First-principles data

| Crystal | Space group | Case | Functional | Remark | Result |
|---|---|---|---|---|---|
| Hf2ZrTaSi2 | Fmm2 | (110) surface, 8.9 Å film | r²SCAN | - | density of states N(E) averaged over approximately E_F ± 0.2 eV 0.798 states/eV per atom |
| Cd4ZnS4Te (11-20) surface | R3m, rhombohedral | t_film = 6.2 Å | HSE06 | - | calculated direct gap E_g,dir 2.495 eV |
| GaAl5PAs5 | Pmm2, orthorhombic | Ge_P center, substituted fraction x = 1/4 | PBEsol | - | ΔE_sub 1.8 eV |
| In3AlSb4 | I-42m, tetragonal | - | HSE06 | - | calculated maximum gap around the Fermi energy 0.780 eV; calculated E_LUMO − E_HOMO 0.780 eV |
| Sc2VO5 | I-4, tetragonal | - | HSE06 | doubtful | calculated maximum gap around the Fermi energy 1.881 eV |
| AuSn2Sb (11-20) surface | R-3m, rhombohedral | t_film = 4.2 Å | r²SCAN | - | density of states N(E) averaged over approximately E_F ± 0.2 eV 0.467 states/eV per atom |
| CsLiMnTe2 | I-4m2, tetragonal | - | r²SCAN | not the ground state | lattice parameter a 4.600 Å; c-axis length 15.65 Å |
| CrRh2Se4 | P-1, triclinic | Va_Rh^{0} center, 28-atom host supercell | PBEsol+DMFT | - | maximum long-time d-shell magnetic moment in the paramagnetic phase 3.486 μ_B; largest equal-time local magnetic moment of any d shell 3.689 μ_B |
| Cu3Au-type Pt3Sn | - | - | PBEsol | - | density of states N(E) averaged over approximately E_F ± 0.4 eV 0.341 states/eV per atom |
| Mg2PbSnSe4 | Pmm2, orthorhombic | Va_Se^{0} center (site 3 of 4), 32-atom host supercell | HSE06 | - | calculated maximum gap around the Fermi energy 0.457 eV; calculated E_LUMO − E_HOMO 0.457 eV |
| TaMnPt6 | P4/mmm, tetragonal | - | r²SCAN | - | lattice parameter a 3.961 Å; c-axis length 7.838 Å; theoretical density 18.99 g/cc; mean NN distance 2.775 Å; Mn–neighbour distance averaged over the 12 closest atoms 2.804 Å |
| YbCuAs2 (100) surface | P4/nmm, tetragonal | t_film = 7.8 Å | HSEsol | - | density of states N(E) averaged over approximately E_F ± 0.2 eV 0.370 states/eV per atom |
| Ta2W2SSe7 | P3m1, trigonal | Sb_Se center (site 3 of 7), substituted fraction x = 1/21 | r²SCAN | doubtful: it includes the strain energy of another functional's geometry | ΔE_sub 2.3 eV |
| HgTl4S2 | P-1 | (100) surface, 15.5 Å film | HISS+SOC | - | E_vac − E_VBM 4.9 eV |
| fergusonite YNbO4 | C2/c | Sr substituting for Y, 1 in 8 | WC | doubtful: it includes the strain energy of another functional's geometry | ΔE_sub 4.3 eV |
| RuIrCu | - | (101) thin film, with a thickness of about 10 Å | HSE06 | - | WF 4.6 eV |
| Ca2CdAsBi (010) surface | Cmc2_1, orthorhombic | t_film = 8.1 Å | N12 | - | E_vac − E_VBM 2.5 eV |
| orthorhombic InS | Pnnm | Ag substituting for S, 1 in 16 | PBEsol | doubtful | ΔE_sub 2.4 eV |
| Ta5NbC6 | P-3m1, trigonal | Va_Ta^{0} center (site 2 of 3), 48-atom host supercell | BEEF-vdW | - | density of states N(E) averaged over approximately E_F ± 0.4 eV 0.305 states/eV per atom |
| Ba4BiI5 (100) surface | Immm, orthorhombic | t_film = 5.2 Å | HSE06 | - | E_vac − E_VBM 4.0 eV |
| MoRu2Ni | P4/mmm, tetragonal | Au_Ru center, substituted fraction x = 1/16 | HSE06 | - | ΔE_sub 1.1 eV |
| V2FePt5 | Cmmm, orthorhombic | - | SCAN+rVV10 | doubtful: it includes the strain energy of another functional's geometry | formation energy referenced to the I4/mmm phases of VPt3 and VFe3 -142.8 meV atom⁻¹ |
| Sr2MnFeO6 | P4/mmm, tetragonal | Va_Sr^{0} center, 40-site supercell, all Δμ = 0 relative to the elemental phases | PBEsol | - | E_form 8.0 eV |
| MgPb3S2Se2 (11-20) surface | R3m, rhombohedral | t_film = 10.3 Å | r²SCAN | doubtful: it includes the strain energy of another functional's geometry | surface formation energy 0.4 J/m² |
| Na2AcBiSe4 | P2/m | Hf substituting for Ac, 1 in 4 | HSE06 | doubtful: it includes the strain energy of another functional's geometry | ΔE_sub 2.4 eV |
| Sc2BiSbO8 | Immm, orthorhombic | - | PBEsol | - | CBM effective mass 0.28 mₑ |
| Ta2W2MoRu5 | P2/m | neutral Ru vacancy (next to 2 Mo, 5 Ru, 2 Ta and 4 W), 30-atom cell, from the pure elements | MACE-MPA-0 (machine-learned potential) | - | E_form 2.0 eV |
| SrAgGa6 | P4/mmm, tetragonal | - | HSE06 | - | density of states N(E) averaged over approximately E_F ± 0.4 eV 0.241 states/eV per atom |
| SrAl2Te4 | - | (100) film, about 12 Å thick (on the ordered crystal's own axes), with S for the outermost Te | HSEsol | - | conduction band minimum below the vacuum level 3.0 eV |
| Sr4ZnCdGe4O2S12 | P-4 | - | r²SCAN | - | K_0 47 GPa |
| Sc2Ti2N3 | P-1, triclinic | S_N center (next to 3 Sc and 3 Ti), substituted fraction x = 1/15 | HSE06 | - | density of states N(E) averaged over approximately E_F ± 0.4 eV 0.284 states/eV per atom |
| FePd2Cu (100) surface | I4/mmm, tetragonal | t_film = 7.8 Å | PBEsol | - | magnetic moment per atom 1.0 μB per atom |